DFT results

We ran MACE-MPA-0+D3(BJ) (machine-learned potential) on monoclinic LuGaO₃ (Cm) (remark: doubtful: the cells may differ in a second way, such as a distortion that only some of them made, so their differences needn't come from the stated change) and found that its formation energy is -2.95 eV/atom.

We ran DFT (PBE) on LiAgNb2O6 (R3) (+1.2% biaxial strain in the (0001) plane) and found that its me* is 2.01 mₑ.

When FeCo3 (Pmm2) is calculated with DFT (PBEsol), the density of states within about 0.2 eV of the Fermi energy is 1.128 states/eV per atom, the Fermi velocity averaged over the Fermi surface is 2.123 10⁵ m/s, the DOS spin polarization near EF is -64.80 % and the maximum site-projected spin moment is 2.454 μ_B.

We ran WC on WC-type MoP (-1.2% biaxial strain in the (0001) plane) and found that its density of states within about 0.2 eV of the Fermi energy is 0.363 states/eV per atom and its Fermi velocity averaged over the Fermi surface is 6.580 10⁵ m/s.

We ran r2SCAN meta-GGA on rhombohedral GaInSbAs (R3m) (remark: without LO-TO splitting) and found that its highest-frequency Γ mode without LO–TO splitting is 222 1/cm.

We ran DFT-LDA on trigonal Al₃CuNi (P3m1) and found that its density of states within about 0.2 eV of the Fermi energy is 0.197 states/eV per atom.

We ran GLLB-SC on rhombohedral TaLi₂AsO₆ (R3) (+2.4% biaxial strain in the (0001) plane) and found that its me* is 0.64 mₑ.

We ran DFT (PBE) on Na3AuO3 (P42/mnm) and found that its theoretical Eg^dir is 2.129 eV.

When MgZnO2 (C2) (+1.5% uniaxial strain along [010]) is calculated with DFT (PBEsol), the strain-induced change in total energy is 0.486 meV per atom and the stress along the uniaxial loading direction (positive for tension) is 0.872 GPa.

When monoclinic Cu₅In₃O₄ (Pm) (at 8 GPa) is calculated with DFT-LDA, the density of states within about 0.4 eV of the Fermi energy is 0.208 states/eV per atom.

We ran r2SCAN+D3(BJ) on Rh2O3 (R-3c) (+3% biaxial strain in the (0001) plane, other dimensions held) and found that its hole effective mass (harmonic mean over directions) is 2.265 mₑ, its strain-induced change in total energy is 32.40 meV per atom and its average in-plane stress (tensile positive) is 15.38 GPa.

When monoclinic ZnHg₂Te₃ (C2) is calculated with DFT (PBE), the a is 7.517 angstrom, the lattice parameter b is 4.918 angstrom, the c-axis lattice parameter is 10.37 angstrom, the ρ is 7.384 g/cm3, the ⟨dNN⟩ is 2.710 angstrom and the interaxial angle β in the conventional cell is 94.33 deg.